Simulation summary

We ran r²SCAN+rVV10 on triclinic C₈H₈Ag₂N₄O₅S (P1̄, triclinic) and found that its bulk modulus is 38 GPa. When orthorhombic Zr₆O₂N (Pnnm, orthorhombic) is calculated with DFT (r2SCAN), the bulk modulus is 168 GPa.